Calculations on In4NP3 [Cm] with DFT (PBEsol) yield an E$_f$ of -0.1 eV per atom. Calculations on rhombohedral ordered Ti$_{0.2}$Zr$_{0.8}$ [R$\bar{3}$m, No. 166] with DFT (r2SCAN) yield a ρ of 6.288 g/cm^3, a mean NN distance of 3.015 Å, a lattice parameter along the a axis of 4.966 Å, a unit cell dimension c of 15.31 Å and a ⟨d⟩ from the Zr site to its 8 NNs of 3.057 Å. With optB88-vdW, we obtain for cubic Ta$_3$W$_5$ [Im$\bar{3}$m, No. 229] a mean density of states in a window of roughly ±0.2 eV centred on E$_F$ of 0.487 states/eV per atom. With DFT (PBEsol), we obtain for tetragonal Ti$_2$AgH$_2$ [I4/mmm, No. 139] (on the lattice of Ti2FeH2) a frequency of the lowest Γ-point optical mode (negative values denote imaginary frequencies) of 179.5 cm⁻¹.